Q: What does DFT-LDA give for Nb2MnFeIr2Al2 (space group P-4m2) (remark: without LO-TO splitting)?
A: The highest zone-center phonon is 365 cm⁻¹.